Computed values

| crystal | space group | system | functional | computed widest DOS gap near the Fermi level E_F [eV] | computed energy separation between the highest filled and lowest empty states [eV] |
|---|---|---|---|---|---|
| AgBi2Se3Cl | P21/m | iodine at the chlorine position (I(Cl)), 1 out of 4 | optB86b-vdW | 0.522 | 0.522 |
| InGa6AlP8 | P1 | neutral vacant gallium site (Va(Ga)) (site 4 of 6), 32-atom supercell | hybrid DFT (HSE06) | 0.765 | 0.000 |